| crystal | symmetry | system | theory | remark | result |
|---|---|---|---|---|---|
| monoclinic zirconium dioxide | P2₁/c | pair made of an Y atom occupying a Zr lattice site and an Al atom occupying a Zr lattice site | HSE | the host may rearrange around Al_Zr–Y_Zr(0) | total magnetization for charge state q = 0 0 μ_B |
| ferroelectric orthorhombic hafnia | - | O-site vacancy | HSE | - | total magnetization for charge state q = +2 0 μ_B; total magnetization for charge state q = +1 1 μ_B; total magnetization for charge state q = 0 0 μ_B; total magnetization for charge state q = -1 1 μ_B; total magnetization for charge state q = -2 0 μ_B |
| HfZrO4 | Pc | Al on Hf's site next to Ga on Hf's site, an ordered alloy | HSE | - | total magnetization for charge state q = -2 0 μ_B |
| alpha-aluminum oxide | R3̄c | pair made of a Zr atom occupying an Al lattice site and a Hf atom occupying an Al lattice site | HSE | some electrons of Hf_Al–Zr_Al(-3) may be the host's own | total magnetization for charge state q = -3 1 μ_B |
| alpha-quartz SiO2 | P3221 | Hf on Si's site next to interstitial Cu | HSE | the host may rearrange around Hf_Si–Cu_i(-1) | total magnetization for charge state q = -1 0 μ_B |
| gallium(III) nitride (GaN) | - | P atom occupying a N lattice site | HSE | - | total magnetization for charge state q = +1 1 μ_B; total magnetization for charge state q = 0 0 μ_B |